SevenNet-0 (machine-learned potential) gives Sr3CaF8 (space group I4/mmm) an average volume per atom of 16.1 Å3/atom.
MACE-MPA-0+D3(BJ) (machine-learned potential) predicts that Ba₂ScAgO₄ (space group P4/mmm, no. 123) has a Hill shear modulus of 29.46 GPa, an E_Hill of 79.32 GPa, a C11 of 165.1 GPa, a C12 of 48.96 GPa, a C13 of 40.80 GPa and a C33 of 181.8 GPa.
vdW-DF-C09 gives K3Cd2Cl7 (space group I4/mmm) an average volume per atom of 27.5 Å3/atom.
DFT-r2SCAN gives Al₂PSb (space group P3m1, no. 156) (+1% biaxial strain in the (0001) plane) a lattice strain Δd/d_0 of the (0001) planes of -0.419 %.
DFT-PBEsol gives Cd₄ZnSeTe₄ (space group I4̄m2, no. 119) (-2.25% biaxial strain in the (001) plane, other dimensions held) an elastic strain energy of 10.15 meV per atom and a direction-averaged in-plane stress σ_ip (positive for tension) of -2.403 GPa.
DFT-HSE06 gives InAl4SbAs4 (space group Imm2) a calculated E_g of 1.65 eV.
DFT-HSE06 gives wolframite-type ScTaO₄ a calculated E_g of 5.83 eV.
MACE-MPA-0 (machine-learned potential) predicts that Ca3Al2Te6 (space group R3) has a softest optical mode frequency at q = 0 (negative if unstable) of 32.39 cm-1.
DFT-HSE06 predicts that Mg₂ScWS₆ (space group R3, no. 146) (remark: doubtful: the run may have ended in a false, metastable or unconverged electronic or spin state) has a density of states within about 0.4 eV of the Fermi energy of 0.344 states/eV per atom.
rVV10 predicts that Pb4SSeTe2 (space group Pm) (remark: without LO-TO splitting) has an ω_max(Γ) of 178 cm-1.
DFT (LDA) predicts that Se₂Br (space group C2/m, no. 12) (remark: without LO-TO splitting) has an ω_max(Γ) of 261 cm-1.
MS-B86bl gives HfFeIrZn (space group F4̄3m, no. 216) (on the lattice of TiFeIrZn) a density of states within about 0.2 eV of the Fermi energy of 0.914 states/eV per atom, a mean magnitude of the group velocity on the Fermi surface of 2.728 10⁵ m/s, a spin polarization P close to the Fermi level of -56.39 % and a maximum spin magnetic moment on a single atom of 0.663 μB.
DFT-r2SCAN predicts that Cs₂OsO₂F₄ (space group C2/m, no. 12) (-1.2% uniaxial strain along [001]) has a static dielectric constant of 7.3.
DFT-HSE06 predicts that rocksalt ZnO (+1% uniaxial strain along [001], other dimensions held) has an average distance from each atom to its closest neighbor of 2.137 Å, a shortest Zn–neighbor distance in the first coordination shell of 2.137 Å and a d_max from Zn to its first coordination shell of 2.159 Å.
DFT (LDA) predicts that MgCa4O5 (space group I4/m) has a calculated E_g of 3.87 eV.
DFT-PBEsol gives MnZnSn (space group P4/nmm) (remark: not the ground state) an average volume per atom of 16.4 Å3/atom.
DFT-r2SCAN gives Cs2La2SSe3 (space group P3m1) (+1.5% biaxial strain in the (0001) plane) (remark: without LO-TO splitting) an ω_max(Γ) of 225 cm-1.
DFT-HSE06 predicts that Li₂SiS₃ (space group Cmc2₁, no. 36) (at 2 GPa) has a calculated E_g of 4.15 eV.
r2SCAN+SOC gives SrAuPtSi₂ (space group I4̄m2, no. 119) a density of states within about 0.2 eV of the Fermi energy of 0.439 states/eV per atom.
DFT-PBEsol gives LaZrCo₂Si₂ (space group P3̄m1, no. 164) (-3% biaxial strain in the (0001) plane) an average volume per atom of 16.7 Å3/atom.
OFR2 predicts that Ba₂AuCu (space group Amm2, no. 38) has a density of states within about 0.2 eV of the Fermi energy of 0.739 states/eV per atom and a mean magnitude of the group velocity on the Fermi surface of 4.154 10⁵ m/s.
DFT-HSE06 gives Ni3S (space group Cmcm) (+4.5% biaxial strain in the (001) plane) (remark: without LO-TO splitting) an ω_max(Γ) of 437 cm-1.
DFT-r2SCAN predicts that CuHg₂InSe₄ (space group I4̄, no. 82) (+1% biaxial strain in the (001) plane, other dimensions held) has an elastic strain energy of 1.955 meV per atom and a direction-averaged in-plane stress σ_ip (positive for tension) of 1.131 GPa.
DFT-PBEsol gives MgZn₄STe₄ (space group I4̄, no. 82) an enthalpy of formation of -0.54 eV/atom.
optPBE-vdW predicts that WSeTe (space group C2/m) (-3% biaxial strain in the (100) plane) has an average volume per atom of 24.3 Å3/atom.
HISS gives In4GaAsSb4 (space group R3m) (at 4.5 GPa) an average volume per atom of 29.6 Å3/atom.
DFT-HSE06 gives Mn₂FeNi (space group Pmm2, no. 25) (at 2 GPa) a calculated E_g of 0.00 eV.
DFT-r2SCAN gives Hg2ZnTe3 (space group Imm2) a softest optical mode frequency at q = 0 (negative if unstable) of 21.40 cm-1, a direction-averaged lattice contribution to the thermal conductivity at 300 K of 1.189 W/mK and a directionally averaged lattice thermal conductivity at 300 K without isotope scattering of 1.193 W/mK.
PET-OMAD-S (machine-learned potential) predicts that Ti₃Ir₂Ge₃ (space group P6̄2m, no. 189) has an average volume per atom of 15.4 Å3/atom.
DFT-HSE06 predicts that AgGaC₄P₂N₂ (space group Cmm2, no. 35) has a calculated min. direct gap of 4.335 eV.
MS-B86bl gives Pb7Sn3 (space group C2/m) a calculated E_g of 0.00 eV.
DFT-HSE06 predicts that Mg₃Zn₂S₃Se₂ (space group R3m, no. 160) has a calculated E_g of 3.13 eV.